AlN(0001), with three F for every four top Al atoms, surface Al atom (bonded to 3 N, and to C of the adsorbate; 1.8 Å below the adsorbate-free surface's top heavy atom) beside intact adsorbed CO, coverage 1.00 per nm² / PBEsol ΔSCF on r2SCAN+rVV10 geometries (remark: its lab check passed, but had no case like this; the slab has an unscreened polarization field; the slab's own field lowers the top's lines by roughly 0.55 eV against the substrate's; a bond of the surface opens) / Al 2p3/2 binding energy shift relative to the substrate peak: 0.42 eV
non-crystalline Al2O3 carrying 7.2 fluorine atoms per nm² of surface, surface Al atom (bonded to F and 4 O, and to O of the adsorbate; 1.8 Å below the adsorbate-free surface's top heavy atom) beside intact adsorbed W(CO)6, surface concentration Γ = 0.90 nm⁻² / PBEsol ΔSCF on r2SCAN+rVV10 geometries (remark: its lab check passed, but had no case like this; one small patch, and a learned potential made the glass; the surface is metastable, as it has a lower form) / Al 2p3/2 binding energy shift relative to the substrate peak: 0.68 eV